Within PBE+U, Eu2FeF6 (space group Cmce) is found to have a total magnetic moment per atom of 1.11 μ_B/atom.
Within r2SCAN meta-GGA, K2LaV2O7 (space group P2_1/m) is found to have a total magnetic moment per atom of 0.08 μ_B/atom.
Within SCAN, NiAs-type CrSb (space group P6_3/mmc) (FM) is found to have a total magnetic moment per atom of 1.51 μ_B/atom.
SrFeTaO5 (space group C2/c) was studied in PBE+U, where its total magnetic moment per atom equals 0.00 μ_B/atom.
V13MnCo12 (space group R-3m) was studied in DFT (PBE), where its total magnetic moment per atom equals 0.00 μ_B/atom.
LaNiGe2O7 (space group Cmme) was studied in PBE+U, where its total magnetic moment per atom equals 0.27 μ_B/atom.
MgNiTi2O6 (space group R3) (biaxial ε∥ = -1%, (0001) plane) was studied in DFT (PBEsol), where its total magnetic moment per atom equals 0.20 μ_B/atom.
W2IrCo5 (space group Amm2) was studied in DFT-LDA, where its total magnetic moment per atom equals 0.00 μ_B/atom.
Within DFT (PBE), bcc Ir (remark: doubtful) is found to have a total magnetic moment per atom of 0.48 μ_B/atom.
Within DFT (PBE), an ultrathin sheet of MnBi2Te4 (biaxially strained in plane by +3%) is found to have a total magnetic moment per atom of 0.71 μ_B/atom.
MnCoNi6 (space group Pmm2) (+4.5% uniaxial strain along [001]) was studied in DFT (PBE), where its total magnetic moment per atom equals 1.10 μ_B/atom.
FeCoB2 (space group Amm2) (+1% [100] uniaxial strain) was studied in DFT (PBE), where its total magnetic moment per atom equals 0.19 μ_B/atom.
Within PBE+U, MgZn3Fe8O16 (space group P-4m2) is found to have a total magnetic moment per atom of 0.00 μ_B/atom.
Within r²SCAN+rVV10, MnO2 (space group P4_2nm) (under 4 GPa) is found to have a total magnetic moment per atom of 0.00 μ_B/atom.
Within DFT (PBEsol), MnFeNi2 (space group Pmmm) (remark: not the ground state) is found to have a total magnetic moment per atom of 1.21 μ_B/atom.
Within WC, MnCo2NiAl4 (space group Pmmm) (P4/mmm configuration) is found to have a total magnetic moment per atom of 0.14 μ_B/atom.